| Crystal | Space group | Case | Functional | Result |
|---|---|---|---|---|
| BaBi2Si3O9(TeO3) | P213 | temperature: 300 | r2SCAN meta-GGA | maximum over directions of the r2SCAN lattice thermal conductivity (LTC) at room temperature 1.64 W/(m·K); isotope-pure κph at room temperature, averaged over directions (BTE, r2SCAN) 1.64 W/(m·K); r2SCAN BTE 4ph share of heat-carrying phonon scattering at room temperature 11.2 %; phonon mean free path at 50% cumulative lattice thermal conductivity at room temperature (BTE, r2SCAN) 63.2 nm; lattice thermal conductivity κa at room temperature from r2SCAN BTE calculations 1.64 W/(m·K); lattice contribution to the thermal conductivity along b at room temperature (Boltzmann transport, r2SCAN meta-GGA) 1.64 W/(m·K) |
| Ta-W-Fe compound Ta2WFe | Fm-3m | - | r2SCAN meta-GGA | calculated E_gap 0.00 eV |